intermediate in the gas-phase ligand-exchange reaction IrF6 + SiH(CH3)3 → IrHF5 + SiF(CH3)3, quartet, whose only reacting bonds are the old Ir-F and the new Si-F / ωB97X-D3(BJ) / entropy relative to the separated reactants at 298 K and 1 bar: -85.4 J/(mol K) / q_Hirshfeld (first reactant fragment): -0.35 e / integrated spin density on the atoms of reactant 1: 2.00
reactant adduct in the vapor-phase protolysis step TiF4 + N2H4 → Ti(NH2NH)F3 + HF, singlet / ωB97X-D3(BJ) / entropy relative to the separated reactants at 298 K and 1 bar: -140.6 J/(mol K) / q_Hirshfeld (first reactant fragment): -0.24 e